DFT results

When ZnCd4Se2Te3 (Cm, no. 8) is calculated with HLE17, the calculated band gap is 1.10 eV.
We ran PBEsol on the (110) surface of WFe5Al4 (P4/mmm) (8.1 Å film) and found that its work function φ is 4.76 eV.
When the neutral point defect Ge_Ag in Y2AgGe2 (P4/mbm, no. 127) (30-atom cell, from the pure elements) is calculated with PET-OMat-S (machine-learned potential), the ΔEf is -0.17 eV.
We ran AM05 on Zr3Pd2Pt2As4 (Fmm2, no. 42) (remark: doubtful: it includes the strain energy of another functional's geometry) and found that its formation enthalpy is -0.73 eV/atom.
We ran HSE06 on the (001) surface plane of lead(IV) sulfide (PbS2) (Pa-3, no. 205) (10.3 Å film) and found that its IP is 4.50 eV.
We ran rVV10 on a 2D slab of SbSe2 (R-3m, no. 166) (2 layers) (remark: doubtful: the result may have an error that comes from the set-up or the analysis) and found that its work function φ is 5.64 eV.
When Heusler TiCo2Al (Fm-3m, no. 225) is calculated with SevenNet-l3i5 (machine-learned potential), the mean atomic volume is 12.4 A^3/atom.
When the (110) surface plane of TiW2Mn (F-43m, no. 216) (10.8 Å film) is calculated with optB86b-vdW, the magnetic moment is 0.18 μB per atom.